Within CCSD(T)//ωB97X-D3(BJ), the gas-phase formation of Rh(SiCl3)(CO)2 and SiCl4 from RhCl(CO)2 and Si2Cl6 by silylation (remark: not checked against measurements) is found to have a heat of reaction ΔH at 298 K of -84.8 kJ/mol.
Within r2SCAN + T-matrix and Boltzmann transport, F on the O site in m-HfO2 (threefold O site, charge +1, no free-carrier scattering, 1e20 defects/cm³, averaged over directions) (remark: this method missed its lab check on dopants that give free carriers; the defect's scattering is probably a little low; the host's anharmonic force constants fit less well than usual) is found to have a lattice thermal conductivity κL at 300 K including only the force-constant perturbation of the defect of 12.6 W/(m K).
The reaction CF3C2H4SH → C3H4F3S* + H* (by S-H scission, on the surface's metal atoms) on pristine (100) surface of TiN (1.16 nm² cell, gas at 10 Pa) was studied in transition-state theory on rev-vdW-DF2//r2SCAN+rVV10 (remark: this method missed its lab check on sticking probabilities; a structure isn't fully relaxed), where its Arrhenius activation energy at 250 °C, relative to the adsorbed state equals 0.47 eV, its common logarithm of the forward reaction rate coefficient (per second, from the adsorbed state) at 250 °C equals 8.7, its log10 kr (reverse reaction, kr in s⁻¹) at 250 °C equals 6.6 and its log10 of the probability of reaction per gas-surface collision at 250 °C equals -2.2.
gaseous ZrCl2Br2 (name: dibromodichlorozirconium) was studied in ωB97M-V//ωB97X-D3(BJ) (remark: not checked against measurements), where its adiabatic ionization energy equals 10.45 eV, its vertical electron affinity equals 1.30 eV, its EA_adiab equals 1.82 eV and its E(neutral) − E(anion) at the anion's equilibrium geometry equals 2.32 eV.
The reaction Ru(chd)(CO)3 → Ru(chd)(CO)2* + CO* (Ru(chd)(CO)3 = tricarbonyl(1,3-cyclohexadiene)ruthenium) on clean (111) surface of platinum (1.07 nm² cell, gas at 10 Pa) was studied in transition-state theory on rev-vdW-DF2//r2SCAN+rVV10 (remark: this method missed its lab check on sticking probabilities; a lower path may exist; its electronic state is in doubt), where its log10 kr (reverse reaction, kr in s⁻¹) at 250 °C equals 3.7 and its log10 of the probability of reaction per gas-surface collision at 250 °C equals 0.0.
Mo adatom on freestanding pristine h-BN monolayer, biaxially stretched by 4% was studied in HSE06+rVV10 on r2SCAN+rVV10 geometries (remark: not checked against measurements; assumes that the spin changes freely), where its through-plane migration barrier across the sheet from the landing site equals 4.77 eV.
A surface Al atom (bonded to 6 Ru and 3 Al, and to Cl of the adsorbate; level with the adsorbate-free surface's top heavy atom) beside reacted SiCl4 (split into Cl2Si (on Ru) and 2 × Cl (on Al and Ru)) on bare, unpassivated (110) RuAl (coverage 1.00 per nm²) was studied in RPBE ΔSCF on r2SCAN+rVV10 geometries (remark: its lab check passed, but had no case like this; its calibration, in a metal, may not carry over; other products may be lower), where its Fermi-referenced Al 2p3/2 XPS binding energy calibrated to a single measured peak equals 72.42 eV.
Within r2SCAN + transition-state theory, H_i in a-InGaZnO4 (quench rate 3 K/ps) (168-atom sample no. 1) (remark: a learned potential made the glass; the activation energy is too high, to judge by measurements; corrected for the glass's own relaxation) is found to have a log10 D (cm²/s) at 100 °C, q = +1 of -18.1, a log10 D (cm²/s) at 200 °C, q = +1 of -14.4, a log10 D (cm²/s) at 300 °C, q = +1 of -12.0 and a log10 D (cm²/s) at 400 °C, q = +1 of -10.3.
Si-terminated HfSi(210) (lattice constants b < c < a) with adsorbed HfBr was studied in rev-vdW-DF2, where its closest Hf(ads)–Si(surf) contact equals 2.50 angstrom, its minimum Hf-Hf bond length between adsorbate and surface equals 3.08 angstrom, its closest Br(ads)–Hf(surf) contact equals 2.90 angstrom and its hafnium–bromine bond length in the adsorbate equals 2.59 angstrom.
the aqueous cleavage of the B-O bond of BF2-OSi(OH)3 (a cluster model of borosilicate glass) by HF (3 further explicit waters, etchant at 1 mol/L, associative path) was studied in PBE0-D3(BJ)/SMD//B3LYP-D4 (remark: this method missed its lab check; no saddle was found, so a constrained structure stands in for it), where its G(TS2) − G(separated reactants) for B–O bond breaking with H transfer at 25 °C equals 42.1 kJ/mol.
Within binary-encounter-Bethe (BEB) theory on Hartree-Fock orbitals with an ωB97M-V threshold, gaseous ZrMeCl2 (name: dichloro(methyl)zirconium) (remark: not checked against measurements; Hartree-Fock's electronic state may differ from DFT's) is found to have a total electron impact ionisation cross-section at 50 eV of 13.0 Å², a total electron impact ionisation cross-section at 70 eV of 13.6 Å², a total electron impact ionisation cross-section at 100 eV of 13.0 Å², a total electron impact ionisation cross-section at 200 eV of 10.1 Å², a total electron impact ionisation cross-section at 500 eV of 5.85 Å² and a total electron impact ionisation cross-section at 1000 eV of 3.52 Å².
The antiphase domain boundary on (110) in AlAs in F-43m (after sliding sideways from the ideal structure, repeated every 30 Å) was studied in HSE06 on r2SCAN geometries (remark: not checked against measurements), where its computed band gap reduction equals 0.559 eV, its valence band edge shift with respect to the perfect crystal equals 0.477 eV, its ΔEc relative to the perfect crystal (positive = higher in energy) equals -0.082 eV and its computed band gap of the unfaulted crystal equals 2.088 eV.
the ionizing electron–ZnCl(NSi2H6) collision in the gas phase that yields the ZnCl cation, a neutral NSi2H6 fragment and 2 free electrons was studied in ωB97M-V//ωB97X-D3(BJ) (remark: not checked against measurements), where its thermodynamic threshold energy at 0 K equals 12.73 eV.
Within DFT-PBEsol, Zr at the Σ11 (113)[1-10] symmetric tilt grain boundary in fcc Cu (one solute atom per 0.85 nm²) (remark: only its sign in r2SCAN was checked against measurements) is found to have a Rice-Wang change in cleavage work per impurity atom (negative when embrittling), impurity left in place on cleavage of 0.29 eV.
Within HISS, a vacant O site near the interface of the HfO2/SiO2 stack on the (001) face of Si (1.1 Å into the amorphous HfO2 from interface 2, the first interface of SiO2 with HfO2, total charge +1, reaction: H in the O vacancy → the vacancy + H on a nearby anion) (remark: one path at one site in one model; the products have a lower arrangement; not checked against measurements) is found to have a backward barrier of 0.55 eV and an EFS − EIS of 2.72 eV.
the gas-phase dissociation Al(nPr)Cl2⁺ → Al(nPr)Cl⁺ + Cl was studied in ωB97M-V//ωB97X-D3(BJ) (remark: not checked against measurements), where its dissociation energy (T = 0 K) equals 2.25 eV.